bare InP(110), reaction Hf(NMe2)4 → Hf(NMe2)3* + NMe2* (dissociative adsorption), 1.47 nm² cell
functional: r2SCAN+rVV10
new Hf-P bond length in the product: 2.56 angstrom
new N-In bond length in the product: 2.10 angstrom